r²SCAN+rVV10 run on NbSe2 (P63/mmc) finished: N(E) within ~0.2 eV of EF = 0.881 states/eV per atom
DFT (r2SCAN) run on TiWSi4 (Amm2) finished: N(E) within ~0.2 eV of EF = 0.488 states/eV per atom
DFT (r2SCAN) run on FeNiB2 (010) surface (Pmc21), thickness t = 3.9 Å finished: N(E) within ~0.2 eV of EF = 0.408 states/eV per atom, degree of spin polarisation around EF = -35.66 %, maximum local spin moment = 2.204 μ_B
revPBE run on WGeSi (100) surface (C2/m), thickness t = 12.4 Å finished: N(E) within ~0.2 eV of EF = 0.458 states/eV per atom
DFT-PBEsol run on RhPd2, thin film exposing the (0001) face, t_film ≈ 14 Å, surface ∥ parent {111}_cubic, outermost Pd → Pt finished: N(E) within ~0.2 eV of EF = 2.057 states/eV per atom, maximum local spin moment = 0.000 μ_B
DFT-PBEsol run on RuCoNi (11-20) surface (P3m1), thickness t = 5.1 Å finished: N(E) within ~0.2 eV of EF = 1.690 states/eV per atom, degree of spin polarisation around EF = -19.10 %, maximum local spin moment = 1.711 μ_B
DFT (r2SCAN) run on PdNiGe2 (010) surface (Pmc21), thickness t = 6.0 Å finished: N(E) within ~0.2 eV of EF = 0.574 states/eV per atom
DFT-PBE run on CaMgSi, thin film exposing the (11-20) face, thickness ≈ 9 Å, indices referred to the ordered cell, Cd substituted for the outermost Mg finished: N(E) within ~0.2 eV of EF = 0.599 states/eV per atom
DFT-PBE run on Nb2Cr2CN (110) surface (P4mm), thickness t = 8.6 Å (remark: doubtful) finished: N(E) within ~0.2 eV of EF = 0.621 states/eV per atom
DFT-PBEsol run on TiNbCu2 (110) surface (P4mm), thickness t = 6.6 Å finished: N(E) within ~0.2 eV of EF = 1.068 states/eV per atom
DFT-PBEsol run on Ni2GeSi (Pmm2) finished: N(E) within ~0.2 eV of EF = 0.308 states/eV per atom, mean Fermi speed = 5.837 10⁵ m/s
PBEsol+D3 run on GaSbTe3 (R3m), sheet, 3 layers (remark: doubtful) finished: N(E) within ~0.2 eV of EF = 0.331 states/eV per atom